Task: estimate the PET-OMAD-S (machine-learned potential) result for tetragonal Ta₄Nb₄Mo (space group #139).
Answer: formation energy from the elements -0.05 eV/atom

Task: estimate the MACE-MPA-0 (machine-learned potential) result for orthorhombic Fe₃Ni₃Pt₈In₂ (space group #42).
Answer: bulk modulus K 189 GPa

Q: What does r2SCAN give for neutral antisite gallium on the platinum sublattice (GaPt) in tetragonal PtNi₂Ga (space group #119) (32-atom cell, from the pure elements)?
A: The ΔEf is 0.01 eV.

Task: estimate the PBEsol result for an antimony substitutional on selenium (SbSe) (3-fold site) in a sheet of ZrSe₃ (zirconium triselenide) (16.7% Sb) (remark: doubtful: the cells may differ in a second way, such as a distortion that only some of them made, so their differences needn't come from the stated change).
Answer: E_vac − EF 5.14 eV